{"formula": "rhombohedral ordered Ga₀.₃₇₅Al₀.₆₂₅Sb", "sg": "R3m", "xc": "PET-OMAD-S (machine-learned potential)", "elastic tensor component C44 [GPa]": 24.71, "νH": 0.254, "hardness (Vickers, empirical estimate) [GPa]": 4.236, "longitudinal wave speed cL in a polycrystal [km s⁻¹]": 4.239, "speed of sound (shear waves, polycrystal) [km s⁻¹]": 2.435, "Debye temperature derived from elastic moduli [K]": 262.3}
{"formula": "orthorhombic ordered Sn₀.₅Si₀.₅O₂", "sg": "Pmmm", "xc": "WC", "remark": "doubtful: it includes the strain energy of another functional's geometry", "formation energy [eV per atom]": -2.00}
{"formula": "tetragonal SrC2", "sg": "I4/mmm", "case": "-4.5% biaxial strain in the (001) plane", "xc": "PBEsol+D3(BJ)", "calculated min. direct gap [eV]": 1.801}
{"formula": "monoclinic In₂SSeTe", "sg": "Cc", "xc": "PBEsol", "remark": "doubtful", "static dielectric constant": 13.8}